We ran rev-vdW-DF2 on the band of the O-H stretch of OH bonded to Ge (4 modes per cell) at the reacting site before the step O-H* + HfCl4 → O-HfCl3* + HCl on OH/H-terminated Ge(100)-(2×1) (one of each per dimer, all OH on the same side of the dimer row) (1.3 nm² cell) and found that its mean length of the stretching bonds is 0.976 Å.

We ran r²SCAN with HSE06 band edges on the oxygen interstitial in wurtzite gallium nitride (remark: a lower state may be missing; such peaks were too low in GaN) and found that its emission peak if radiative (electron capture at charge +1) is 1.10 eV.

We ran HSE06 (relaxed in HSE06) on the N-for-O substitution in amorphous In-Ga oxide with 1 In to every 5 Ga (at an O site originally bonded to Ga at 1.80 Å, Ga at 1.85 Å, Ga at 1.95 Å) (remark: a learned potential made the glass; not checked against measurements, and a related check on crystals missed; one site in one model) and found that its reaction energy of filling the O vacancy (negative if favourable) (from ½N2, charge 0 when empty and -1 when filled, Fermi level at the conduction band minimum) is 0.27 eV and its reaction energy of filling the O vacancy (negative if favourable) (from ½N2, charge +2 when empty and -1 when filled, Fermi level at the conduction band minimum) is -1.73 eV.

We ran DD-r²SCAN on tungsten replacing gallium in monoclinic IGZO (space group #10) (with its cations ordered, in its lowest form at each charge) (remark: not checked against measurements) and found that its relaxation volume (charge +1, Fermi level at the valence band top) is 8.6 Å³ and its relaxation volume (charge +1, Fermi level at the conduction band bottom) is 12.3 Å³.

When an added W atom in a-W50Si20N30 (relaxed from the largest voids, mean over sites) is calculated with PBEsol on r²SCAN geometries (remark: not checked against measurements; a learned potential made the glass; the glass settled further at some sites), the solution energy (against bulk W) is 0.29 eV.

When amorphous YSi (melt-quenched) is calculated with DFT-PBEsol (remark: a learned potential made the glass), the density of states at the Fermi level is 0.61 states/(eV atom) and the energy above the Cmcm crystal is 0.283 eV/atom.

When a Zn atom (bonded to 4 O at 1.87 to 2.02 Å) in a-Ga-Zn-O (cation ratio Ga:Zn = 1:1) (defect-free, quenched sample 1) is calculated with HSE06 on r²SCAN geometries (remark: such values missed their lab check; a learned potential made the glass), the quadrupole coupling C_Q of ⁶⁷Zn is -18.8 MHz.

When an ordered monolayer of the carboxylic acid C5H10O2 (R-COOH → RCOO* + ½ H2, R = butyl) on bare TiN(100) surface (3.2 molecules per nm², 2 per cell) is calculated with optB88-vdW on rev-vdW-DF2 geometries (remark: not checked against measurements; noisy by about 0.05 eV), the work function of the uncoated surface is 3.19 eV.

When bromine replacing oxygen in sapphire (alumina) (net spin 1 μB at charge +2 and 0 μB at charge +1, in a metastable form at charge +2) is calculated with DD-r²SCAN (remark: one charge is never the lowest (negative U)), the transition level above valence band (+2/+1) is 1.30 eV and the transition level below conduction band (+2/+1) is 8.85 eV.

We ran B3LYP-D4/C-PCM on the aqueous cleavage of the Zn-O bond of Zn(OH)(H2O)2-OIn(OH)2(H2O) (a cluster model of an oxide of In, Ga, Zn or Sn, such as IGZO or ITO) by F⁻ (3 further explicit waters, etchant at 1 mol/L, a path on which the metal first binds the new group) (remark: this method missed its lab check; the metal has fewer neighbors than in many solids, so may react far more easily than its film; the metal may hold too few waters; ωB97M-V's barriers on metals are below measured ones; forms with a further bridge, which can be much lower, were left out) and found that its Gibbs energy rise at 25 °C (between the two points that set ωB97M-V's barrier) is 33.8 kJ/mol.

When an O atom (bonded to 2 Si at 1.57 Å with an angle of 172°; 6.0 Å into the amorphous SiO2 from the interface) in a stack of amorphous Hf0.5Zr0.5O2/amorphous SiO2 heterostructure is calculated with r²SCAN ΔSCF on HSE06 geometries (remark: atoms' shifts narrowly missed their lab check; one small model of the interface; includes this model's interface dipole), the core-level O 1s binding-energy shift (relative to the mean line inside the amorphous Hf0.5Zr0.5O2) is 1.82 eV.

We ran DD-r²SCAN on a substitutional iron dopant in diamond (carbon) (net spin 0 μB at charge 0 and 1 μB at charge -1) (remark: such barriers missed their lab check, and real ones can be far lower) and found that its Marcus capture barrier (electron capture at charge 0) is 1.58 eV.

When the reaction WF6 → WF5* + F* (dissociative adsorption) on (110)-oriented Mo surface carrying 50% of a monolayer of O in threefold hollows with 2×1 ordering (1.12 nm² cell) is calculated with r²SCAN+rVV10 (remark: other bonds change too), the zero-point correction to the reaction energy (from the separated reactants to the product) is -0.01 eV.

When the reaction Mo(CO)6 → MoC6O6(NH2)* (in which the surface's Si-N bond parts, with what it took from the surface in brackets) at a full inhibitor layer of butyltrihydroxysilane (bound by Si(nBu)(OH)3 + NH2* → SiC4H11O3* + NH3; 3.4 per nm²), less one molecule per cell, on amorphous Si3N4 film surface with NH2 and NH site densities of 4.3 and 4.3 nm⁻², respectively (1.16 nm² cell) is calculated with rev-vdW-DF2//r²SCAN+rVV10 (remark: not checked against measurements; its edge-sharing tetrahedra may be unusually reactive; one patch of a glass that a learned potential made; the reference layer relaxed to a lower form; the slab has a lower form), the transition-state energy (relative to the separated reactants) is 1.41 eV, the activation barrier (from the adsorbed state) is 2.15 eV, the shift of the transition-state energy by the inhibitor (inhibited less uninhibited surface, each at its best site) is 0.37 eV and the reaction energy (from the separated reactants to the adsorbed products) is 0.53 eV.

We ran r²SCAN with semicore states on an O atom (bonded to 2 In and 2 Zn at 2.00 to 2.26 Å) in a-In-Zn-O (cation ratio In:Zn = 1:2) (defect-free, quenched sample 2) (remark: such values missed their lab check; a learned potential made the glass) and found that its quadrupole coupling C_Q of ¹⁷O is 2.85 MHz.

When a Cl atom (bonded to Zr, and to Hf of the surface; one of 2 alike) of intact adsorbed ZrCl4 on hydroxyl-covered monoclinic HfO2(-111) with OH densities of 2.3 nm⁻² (terminal) and 2.3 nm⁻² (bridging) (coverage 0.76 per nm²) is calculated with r²SCAN on r²SCAN+rVV10 geometries (remark: at best metastable, as a reacted form is lower; a bond of the surface opens), the Bader charge of Cl (ground state) is -0.67 e, the Bader charge of Cl (with the core hole, counting its charge) is 0.03 e, the adsorbate's gain of Bader electrons with the core hole (which overstates the charge transfer) is 0.22 and the range of the initial-state Cl 2p3/2 shifts over the like atoms (highest less lowest) is 0.30 eV.

We ran B2GP-PLYP-D3(BJ)//ωB97X-D3(BJ) on the gas-phase dissociation SiHMe2 → SiMe2 + H (remark: not checked against measurements) and found that its bond dissociation energy at 0 K is 2.81 eV.

When an isolated As⁰–La⁰ atom pair (lowest electronic state found, relative to the separate atoms) is calculated with scalar-relativistic ωB97M-V (remark: not checked against measurements), the interaction energy (2.2 Å apart) is -2.529 eV.

We ran DFT (r2SCAN) on an In atom (bonded to 5 O and 1 H; to 6 O without the defect; 2.02 Å from the defect) at an O vacancy holding two H (charge 0; as two H on metals; the missing O was bonded to 1 In and 2 Ga; nearest metals Ga at 1.9 Å, Ga at 2.0 Å, In at 2.2 Å, In at 3.5 Å and Ga at 3.7 Å) in a-In-Ga-O (cation ratio In:Ga = 1:1) (remark: such values missed their lab check, which had only other elements; a learned potential made the glass) and found that its quadrupole coupling C_Q of ¹¹⁵In is 210 MHz and its field-gradient asymmetry η is 0.53.

We ran r²SCAN+rVV10 on a single Mo adatom on one pseudomorphic layer of Zn grown on Cu(100) (remark: the added element's arrangement is assumed) and found that its distance to the nearest Zn atom (at the easiest hop's saddle) is 2.55 Å, its height above the clean surface's outermost atom (at the easiest hop's saddle) is 1.94 Å, its Bader charge (at the easiest hop's saddle) is 0.29 e and its magnitude of its Hirshfeld spin moment (at the easiest hop's saddle) is 4.21 μB.

We ran r²SCAN+rVV10 on hydroxylated monoclinic ZrO2(-111) with 4.5×10¹⁴ bridging OH/cm², after adsorbing 0.8×10¹⁴ HF/cm² (1.33 nm² cell) (remark: a rebuilt layer, which a real surface needn't reach) and found that its mean Bader charge (added H bonded to 1 O) is 0.61 e and its mean H-O bond length (added H bonded to 1 O) is 0.966 Å.

We ran LAK on r²SCAN+rVV10 geometries on Nb-substituted 2H-MoSe2 (P63/mmc, 2% of Mo replaced, N_Nb = 3.2×10²⁰ cm⁻³) (bulk layered crystal, periodic array of neutral dopants, at the undoped r2SCAN+rVV10 lattice, no spin-orbit coupling) (remark: not checked against measurements) and found that its shift of the valence band edge on doping (aligned at the host's cores) is 0.041 eV, its spectral weight kept by the valence band edge is 97 %, its share of the valence band edge on Nb is 2.1 %, its shift of the conduction band edge on doping (aligned at the host's cores) is 0.017 eV, its spectral weight kept by the conduction band edge is 99 % and its share of the conduction band edge on Nb is 0.3 %.

We ran HISS on Al2O3/Si(001) interface with a nearby oxygen vacancy (5.4 Å into the amorphous Al2O3 from interface 1, the upper (001) face of Si against Al2O3, at a site bonded to 4 Al, Fermi level at the VBM of Si, against O2 molecules) (remark: one site in one model; not checked against measurements) and found that its formation energy (charge +1) is 5.84 eV and its formation energy (charge 0) is 7.09 eV.

We ran ωB97M-V//ωB97X-D3(BJ) (ωB97X-V for some structures) on the product complex of the gas-phase ligand exchange MoOCl4 + Zn(C2H5)2 → MoO(C2H5)Cl3 + Zn(C2H5)Cl (singlet) (remark: not checked against measurements) and found that its enthalpy at 298 K relative to the separated reactants is -169.9 kJ/mol.